{"compound": "Hf1 Mo1 Zn1", "space_group": "Imma", "method": "r²SCAN", "magnetization M [μB per atom]": 0.00}